DFT results

According to DFT-r2SCAN, Mo replacing C in 4H-silicon carbide [P6_3mc, no. 186] (4H phase, hexagonal carbon site, charge state 0, Mo displaced on relaxation as in a vacancy-interstitial pair) has a minimum molybdenum–silicon separation within the combined coordination environment of Mo and its starting site of 2.19 Å, a longitudinal spring constant between molybdenum and its nearest silicon atom among the neighbors of its relaxed and initial positions of 21.4 eV/Å², a distance r(Mo–Si) for the 2nd to 3rd nearest of the Si atoms adjacent to Mo or to its site before relaxation of 2.22 Å, a k_stretch(Mo–Si) for the 2nd–3rd nearest Si neighbouring Mo or its starting site of 17.1 eV/Å², a Mo–C distance for the 2 nearest C atoms among the neighbors of Mo and of its initial site of 2.35 Å and a longitudinal force constant between Mo and each of the 2 nearest C atoms neighboring it or its starting site of 6.5 eV/Å².

According to HSE06 on r2SCAN+rVV10 geometries, the polar Pca2₁ phase of Hf0.5Zr0.5O2 with 3.12 cat.% In and 3.12 cat.% Ta (mechanically free, single SQS configuration Hf15Zr15InTaO64, uniform polarization flip, spacer layers turn polar and polar layers turn into spacers) (remark: not checked against measurements; may be too low, as this method's own top may lie elsewhere; another path to the same state is lower) has a barrier height for polarization switching of 40.0 meV per formula unit.

At the ωB97M-V/C-PCM//B3LYP-D4 level, Si–O bond scission in Si(OH)F2-OSi(OH)3, a molecular model of SiO2, via acidic hydrolysis with H3O⁺ in water (microsolvated by 3 extra waters, 1 mol/L etchant, associative route) (remark: this method missed its lab check; probably too high, as the hydronium must stay beside the bond) shows an Int3 adduct free energy vs. free reactants (25 °C) of 66.6 kJ mol⁻¹, a ΔG(isolated reactants → Si–O cleavage TS4) at 25 °C of 74.9 kJ mol⁻¹ and a Gibbs energy ΔG of the post-reactive complex relative to the reactants at infinite separation (25 °C) of 51.1 kJ mol⁻¹.

According to DFT-r2SCAN, AlN in the NaCl (B1) structure containing 4.17% magnesium and 4.17% hafnium on the metal sites (fully relaxed, single Al44Mg2Hf2N48 SQS) (remark: the same calculation in r2SCAN+rVV10 missed its lab check) has an energy relative to the wurtzite-type (B4) structure of 308.7 meV per formula unit.

According to HSE06-D3(BJ)//r2SCAN+rVV10 with a ωB97M-V cluster correction, the etch step (*Ge)3GeH + H2O(g) → (*Ge)2GeH(OH) + *GeH (H2O breaking the Ge-Ge back bond) on Ge(111) with a monolayer of H (one on each outermost Ge atom) (1.25 nm² slab model) (remark: r2SCAN+rVV10 missed its lab check on barriers) has an activation barrier relative to the adsorbed reactants of 2.17 eV, a transition-state energy relative to the separated reactants of 2.06 eV, a backward activation energy Ea,b of 1.12 eV and an overall activation energy (maximum energy increase from any state to any subsequent state) of 2.17 eV.

At the ωB97M(2)//PBE0-D3(BJ) level, the gas-phase reaction TiCl3(NHEt) → TiCl3(NH2) + C2H4 (remark: not checked against measurements) shows an enthalpy of activation at 298 K (one step) of 296.5 kJ mol⁻¹.

According to transition-state theory on HSE06-D3(BJ)//r2SCAN+rVV10, the reaction Si-H* + Si3H8 → Si-SiH3* + SiH3(SiH3) on Si(100)-(2×1):H with one H per dimer atom (1.18 nm² slab cell, gas phase at 10 Pa) (remark: r2SCAN+rVV10 missed its lab check on sticking probabilities) has an Arrhenius Ea of the reaction from the adsorbed state at 250 °C of 2.20 eV, a decadic logarithm of the rate coefficient in s⁻¹ for reaction out of the adsorbed state at 250 °C of -8.5, a decadic logarithm of the reverse reaction rate constant, k in s⁻¹, at 250 °C of -9.1 and a log10 of the fraction of impinging molecules that react at 250 °C of -20.1.

At the r2SCAN-D4//ωB97X-D3(BJ) level, gaseous Al(SiH3)Cl (name: chloro(silyl)aluminium) (remark: not checked against measurements) shows a vertical ionisation energy (VIE) of 7.74 eV, an IP_ad of 6.94 eV, a vertical first electron affinity of 1.21 eV, an adiabatic electron affinity EA_ad of 1.69 eV and a vertical detachment energy of the anion of 2.02 eV.

At the transition-state theory on optB88-vdW//r2SCAN+rVV10 level, tricarbonyl(1,3-cyclohexadiene)ruthenium adsorbed on a full inhibitor layer of butylphosphonic acid (bound by BuPO3H2 + OH* → PC4H10O3* + H2O; 3.4 per nm²), less one molecule per cell, on amorphous SiO2 with 4.1 OH per nm² (1.45 nm² cell) (remark: not checked against measurements; one patch of a glass that a learned potential made; the slab has a lower form; with estimated vibrations) shows an Arrhenius E_des for intact molecular desorption at 250 °C of 1.00 eV, a lg(k_des/s⁻¹), molecular desorption, T = 150 °C of 6.1, a lg(k_des/s⁻¹), molecular desorption, T = 250 °C of 8.4 and a lg(k_des/s⁻¹), molecular desorption, T = 350 °C of 10.0.

At the detailed balance with unit sticking on optB88-vdW//rev-vdW-DF2 level, surface-bound PtI2 on PtSi (011) in the b < a < c axis setting, Si-terminated (remark: the same calculation in rev-vdW-DF2 missed its lab check on binding energies) shows a common logarithm of the desorption rate coefficient k_des in s⁻¹ at 200 °C of -30.1, a common logarithm of the desorption rate coefficient k_des in s⁻¹ at 300 °C of -21.9 and a common logarithm of the desorption rate coefficient k_des in s⁻¹ at 400 °C of -16.1.

At the dielectric-dependent range-separated hybrid r2SCAN level, free-standing 1T-PtSe2 monolayer with Y at the Se site (remark: the same atoms are lower as another defect; such values missed their lab check) shows a (+1/0) CTL above the VBM of 0.72 eV, a (+1/0) CTL below the CBM of 1.76 eV, a Fermi-level position of the +1/0 charge-state transition, with the vacuum level as zero of -5.72 eV, a (0/-1) CTL above the VBM of 1.23 eV, a (0/-1) CTL below the CBM of 1.24 eV and a Fermi-level position of the 0/-1 charge-state transition, with the vacuum level as zero of -5.21 eV.

At the optB88-vdW//r2SCAN+rVV10 level, a full inhibitor layer of 1,2,4-triazole (bound by triazole + OH* → C2H2N3* + H2O) on a-Al2O3 (7.2 OH/nm²) (in-plane cell area 1.11 nm², areal density of 2.7 molecules/nm²) (remark: r2SCAN+rVV10 missed its lab check on layers' densities and losses; another form might fill its gaps; one patch of a glass that a learned potential made; sensitive to the site; some protons have moved; the slab has a lower form) shows an average ΔE of reaction per molecule of -0.52 eV and an adsorption reaction energy of the weakest-bound molecule in the layer (negative = exothermic) of -0.43 eV.

According to DFT-r2SCAN, an O atom (bonded to 1 In, 1 Ga and 2 Zn; 3.05 Å from the defect) at an O vacancy holding one H (charge +1; as H on metal; the missing O was bonded to 2 In and 2 Zn; nearest metals Zn at 2.0 Å, Zn at 2.0 Å, In at 2.1 Å, Zn at 3.2 Å and Ga at 3.3 Å) in a-InGaZnO4 (cooling rate 270 K/ps) (remark: such values missed their lab check; a learned potential made the glass; includes a lasting rearrangement of the glass) has a nuclear quadrupole coupling constant C_Q of ¹⁷O of -1.75 MHz and a η (EFG) of 0.32.

At the B2GP-PLYP-D3(BJ)//ωB97X-D3(BJ) level, the gas-phase dissociative electron attachment e⁻ + InH2(OMe) → InH2 + OCH3⁻ (remark: not checked against measurements) shows a thermochemical threshold Eth(0 K) of 1.88 eV.

At the RPBE//rev-vdW-DF2 level, the elementary step SiH2I2* + * → SiH2I* + I* on NbSi2(10-12) with Si termination (remark: it probably has a faster way to split) shows a transition-state energy relative to the gas-phase reactant of -0.30 eV.

According to transition-state theory on ωB97M-V//PBE0-D3(BJ), the gas-phase reaction InMe2Cl + H2O → InMeCl(OH) + CH4 (remark: not checked against measurements; the barrier from the reactants' complex may be much higher) has a log10 of the pseudo-first-order rate constant in s⁻¹ at 100 Pa of co-reactant and 200 °C of -3.8, a log10 of the pseudo-first-order rate constant in s⁻¹ at 100 Pa of co-reactant and 300 °C of -2.6 and a log10 of the pseudo-first-order rate constant in s⁻¹ at 100 Pa of co-reactant and 400 °C of -1.7.

At the DFT-PBEsol level, tetragonal (P42/nmc) HfO2 doped with 12.5 at.% Ce (cation basis) (epitaxially strained to the (111) plane of the polar phase at +2% biaxial strain, in its own lowest-energy orientation, single Hf28Ce4O64 SQS) (remark: not checked against measurements; the tetragonal cell is distorted, and is tetragonal only on average) shows a computed energy gap (counting any defect levels) of 2.04 eV.

At the rev-vdW-DF2 level, the Ir(CH2CHCH2)3/Ir(211) adsorption system shows a change in zero-point energy upon adsorption of -0.1 eV, a net QTAIM charge on the adsorbate of -0.21 e, a ΔΦ upon adsorption (1 adsorbate per 1.82 nm²) of -0.89 eV and a highest adsorbate normal-mode frequency (harmonic approximation) of 3095 1/cm.

According to DFT-HSE06, Co on Te's site in free-standing monolayer 2H-MoTe2 (remark: a hybrid suits the metal reservoir poorly; not checked against measurements) has a formation energy when neutral (from hcp Co and solid Te) of 2.70 eV.

At the RPBE//rev-vdW-DF2 level, the surface dissociation step AlH(CH3)F* + * → Al(CH3)F* + H* on Al/Ir-terminated IrAl(110) (remark: a bond is so stretched that an adsorbate may be little more than its pieces; no saddle was found on the path) shows a peak energy of the proposed reaction pathway with respect to the adsorbed reactant of 0.22 eV.

At the r2SCAN with HSE06 band edges level, P in an interstitial position in cubic perovskite strontium titanium oxide (using elemental reference phases for the atomic chemical potentials) (remark: a lower state may be missing; an unsure finite-size correction; not checked against measurements) shows a formation energy (EF = Eg/2) of -0.70 eV and a favored charge state for the Fermi level at the gap center of 5 e.

At the a collision-limit estimate on r2SCAN-D4//PBE0-D3(BJ) level, the gas-phase reaction MoO2I2 → MoO2I + I (remark: not checked against measurements) shows an upper-bound log10 k(p→∞) at 200 °C, with k in s⁻¹ of -15.0, an upper-bound log10 k(p→∞) at 300 °C, with k in s⁻¹ of -9.4 and an upper-bound log10 k(p→∞) at 400 °C, with k in s⁻¹ of -5.4.

According to PBEsol (partly with r2SCAN force constants) + T-matrix and Boltzmann transport, Si replacing Sb in zincblende aluminum antimonide ([defect] = 1×10²⁰ cm⁻³, q = -1, ignoring scattering from mobile carriers) (remark: the same calculation in r2SCAN missed its lab check on dopants that give free carriers; the defect's scattering is probably a little low) has a LTC at 300 K with the defect modelled solely by changes in interatomic force constants of 38.2 W/m·K.

At the DFT-r2SCAN level, Al-terminated CsCl-type NiAl(111) roughened by a half-monolayer strip of its own atoms between two straight steps (distance between step edges ≈ 14.0 Å, surface repeat unit of 114 Å²) (remark: not checked against measurements) shows a k∥-conserving fraction of electron reflection of 0.32 and an interband reflection probability of electrons of 0.11.